r2SCAN ΔSCF on r2SCAN+rVV10 geometries predicts that a C atom (in a molecule with no bond to the surface; bonded to 3 H and Si; one of 2 alike) of intact adsorbed SiMe2Cl2 on amorphous SiO2 with 4.1 OH per nm² (coverage 0.69 per nm²) (remark: its lab check passed, but had no case like this; one small patch, and a learned potential made the glass; the surface is metastable, as it has a lower form) has a C 1s core-level binding energy (CLBE, from the surface's pre-adsorption vacuum level, aligned to one measured peak) of 289.93 eV. PBEsol (partly with r2SCAN force constants) + T-matrix and Boltzmann transport gives Te-site Sb in zinc telluride (N_defect = 1e20 cm^-3, charge state -1, free-carrier scattering omitted) (remark: the same calculation in r2SCAN missed its lab check on dopants that give free carriers; the change in the bonds probably reaches beyond the atoms calculated) an average defect scattering rate of 0.5 THz phonons from mass contrast alone of 0.00021 ns⁻¹, an average defect scattering rate of 1 THz phonons from mass contrast alone of 0.0056 ns⁻¹, an average defect scattering rate of 1.5 THz phonons from mass contrast alone of 0.068 ns⁻¹ and an average defect scattering rate of 2 THz phonons from mass contrast alone of 0.067 ns⁻¹.